r2SCAN+rVV10 run on C2H30MgO18S2 (R-3) finished: Bader volume averaged over Mg sites = 4.5 Å³, Bader volume averaged over H sites = 2.8 Å³, Bader volume averaged over C sites = 11.6 Å³, Bader volume averaged over O sites = 19.5 Å³, Bader volume averaged over S sites = 5.2 Å³
r2SCAN meta-GGA run on La3RhC4 (C2/m) finished: Bader volume averaged over La sites = 22.1 Å³, Bader volume averaged over Rh sites = 21.2 Å³, Bader volume averaged over C sites = 13.8 Å³
r2SCAN+rVV10 run on LaCuSnTeSe2 (Cmcm) finished: Bader volume averaged over La sites = 22.0 Å³, Bader volume averaged over Cu sites = 15.1 Å³, Bader volume averaged over Sn sites = 24.9 Å³, Bader volume averaged over Te sites = 37.6 Å³, Bader volume averaged over Se sites = 32.7 Å³
r2SCAN meta-GGA run on Ca4Ag2Ga (R-3m) finished: Bader volume averaged over Ca sites = 17.0 Å³, Bader volume averaged over Ag sites = 46.4 Å³, Bader volume averaged over Ga sites = 35.5 Å³
r2SCAN meta-GGA run on Zr3Cu2Al4 (C2/m) finished: Bader volume averaged over Zr sites = 15.8 Å³, Bader volume averaged over Cu sites = 21.1 Å³, Bader volume averaged over Al sites = 16.2 Å³
r2SCAN+rVV10 run on Na3PTe4 (I-43m) finished: Bader volume averaged over Na sites = 10.7 Å³, Bader volume averaged over P sites = 19.7 Å³, Bader volume averaged over Te sites = 46.6 Å³
r2SCAN meta-GGA run on La4RuAg (F-43m) finished: Bader volume averaged over La sites = 28.4 Å³, Bader volume averaged over Ru sites = 28.9 Å³, Bader volume averaged over Ag sites = 31.4 Å³
r2SCAN meta-GGA run on Co3Ni2Rh2 (C2/m) finished: Bader volume averaged over Co sites = 10.7 Å³, Bader volume averaged over Ni sites = 10.8 Å³, Bader volume averaged over Rh sites = 14.3 Å³
r2SCAN+rVV10 run on SrLa5As6 (C2/m) finished: Bader volume averaged over Sr sites = 19.6 Å³, Bader volume averaged over La sites = 23.1 Å³, Bader volume averaged over As sites = 36.9 Å³
r2SCAN+rVV10 run on C8H5KO4 (Pca21) finished: Bader volume averaged over K sites = 20.1 Å³, Bader volume averaged over H sites = 5.4 Å³, Bader volume averaged over C sites = 9.3 Å³, Bader volume averaged over O sites = 17.8 Å³
r2SCAN meta-GGA run on BaLaNi2Ge4 (Amm2) finished: Bader volume averaged over Ba sites = 24.1 Å³, Bader volume averaged over La sites = 22.2 Å³, Bader volume averaged over Ni sites = 15.2 Å³, Bader volume averaged over Ge sites = 21.8 Å³
r2SCAN+U+rVV10 run on VF4 (vanadium(IV) fluoride) (Cmmm) finished: Bader volume averaged over V sites = 6.8 Å³, Bader volume averaged over F sites = 13.7 Å³
r2SCAN meta-GGA run on Pm3AuO6 (P-1) finished: Bader volume averaged over Pm sites = 15.9 Å³, Bader volume averaged over Au sites = 18.3 Å³, Bader volume averaged over O sites = 13.6 Å³
r2SCAN meta-GGA run on Zr2NbIn (P4/mmm) finished: Bader volume averaged over Zr sites = 17.8 Å³, Bader volume averaged over Nb sites = 23.2 Å³, Bader volume averaged over In sites = 26.5 Å³
r2SCAN meta-GGA run on NaSb(CO3)(SO4) (P21) finished: Bader volume averaged over Na sites = 9.3 Å³, Bader volume averaged over Sb sites = 19.6 Å³, Bader volume averaged over C sites = 3.5 Å³, Bader volume averaged over S sites = 3.6 Å³, Bader volume averaged over O sites = 17.0 Å³
r2SCAN+rVV10 run on C13H9N7O8S2Zn (C2/c) finished: Bader volume averaged over Zn sites = 9.4 Å³, Bader volume averaged over C sites = 9.0 Å³, Bader volume averaged over O sites = 16.0 Å³, Bader volume averaged over N sites = 11.2 Å³, Bader volume averaged over H sites = 5.2 Å³, Bader volume averaged over S sites = 24.9 Å³
r2SCAN meta-GGA run on Ca2(OH)2BrCl (P3m1) finished: Bader volume averaged over Ca sites = 12.9 Å³, Bader volume averaged over O sites = 18.0 Å³, Bader volume averaged over H sites = 2.4 Å³, Bader volume averaged over Br sites = 35.3 Å³, Bader volume averaged over Cl sites = 30.9 Å³
r2SCAN meta-GGA run on Pt2Zn (Pnma) finished: Bader volume averaged over Pt sites = 17.0 Å³, Bader volume averaged over Zn sites = 9.9 Å³
r2SCAN+rVV10 run on C11H23Cl2NSi2Ti (P-1) finished: Bader volume averaged over N sites = 17.7 Å³, Bader volume averaged over H sites = 6.8 Å³, Bader volume averaged over Ti sites = 8.7 Å³, Bader volume averaged over Si sites = 4.2 Å³, Bader volume averaged over C sites = 12.4 Å³, Bader volume averaged over Cl sites = 32.4 Å³
r2SCAN meta-GGA run on La2IrPdGe4 (Amm2) finished: Bader volume averaged over La sites = 22.2 Å³, Bader volume averaged over Ir sites = 22.9 Å³, Bader volume averaged over Pd sites = 20.3 Å³, Bader volume averaged over Ge sites = 20.1 Å³
r2SCAN+rVV10 run on Cs2TlCl3 (R-3c) finished: Bader volume averaged over Cs sites = 37.7 Å³, Bader volume averaged over Tl sites = 34.4 Å³, Bader volume averaged over Cl sites = 37.0 Å³
r2SCAN meta-GGA run on VFe3Co2 (C2/m) finished: Bader volume averaged over V sites = 9.8 Å³, Bader volume averaged over Fe sites = 11.6 Å³, Bader volume averaged over Co sites = 12.6 Å³
r2SCAN+rVV10 run on KGdGeSe4 (P21) finished: Bader volume averaged over K sites = 22.1 Å³, Bader volume averaged over Gd sites = 17.8 Å³, Bader volume averaged over Ge sites = 14.6 Å³, Bader volume averaged over Se sites = 35.9 Å³
r2SCAN meta-GGA run on Sr2CuN (Cmcm) finished: Bader volume averaged over Sr sites = 20.3 Å³, Bader volume averaged over Cu sites = 30.5 Å³, Bader volume averaged over N sites = 21.4 Å³
r2SCAN+U run on La2MgNiO6 (C2/m) finished: Bader volume averaged over La sites = 17.1 Å³, Bader volume averaged over Mg sites = 4.2 Å³, Bader volume averaged over Ni sites = 6.4 Å³, Bader volume averaged over O sites = 11.5 Å³
r2SCAN meta-GGA run on Zr2CuZn3 (P63/mmc) finished: Bader volume averaged over Zr sites = 16.7 Å³, Bader volume averaged over Cu sites = 16.0 Å³, Bader volume averaged over Zn sites = 15.9 Å³
r2SCAN+U+rVV10 run on HgMn2SnCl8 (P2/m) finished: Bader volume averaged over Hg sites = 19.8 Å³, Bader volume averaged over Mn sites = 11.6 Å³, Bader volume averaged over Sn sites = 21.4 Å³, Bader volume averaged over Cl sites = 29.1 Å³
r2SCAN meta-GGA run on Ca2CoRu3Si4 (P-4m2) finished: Bader volume averaged over Ca sites = 12.8 Å³, Bader volume averaged over Co sites = 15.0 Å³, Bader volume averaged over Ru sites = 20.6 Å³, Bader volume averaged over Si sites = 15.5 Å³
r2SCAN meta-GGA run on CuScZrS4 (Imma) finished: Bader volume averaged over Cu sites = 14.3 Å³, Bader volume averaged over Sc sites = 10.0 Å³, Bader volume averaged over Zr sites = 12.4 Å³, Bader volume averaged over S sites = 26.2 Å³
r2SCAN meta-GGA run on Fe4Ir2AlSi (P-4m2) finished: Bader volume averaged over Fe sites = 10.7 Å³, Bader volume averaged over Ir sites = 20.8 Å³, Bader volume averaged over Al sites = 5.0 Å³, Bader volume averaged over Si sites = 10.5 Å³
r2SCAN meta-GGA run on NbNi14Cu (P4/mmm) finished: Bader volume averaged over Nb sites = 11.9 Å³, Bader volume averaged over Ni sites = 10.9 Å³, Bader volume averaged over Cu sites = 10.6 Å³
r2SCAN meta-GGA run on VBeH (Cmcm) finished: Bader volume averaged over V sites = 10.6 Å³, Bader volume averaged over Be sites = 4.6 Å³, Bader volume averaged over H sites = 4.4 Å³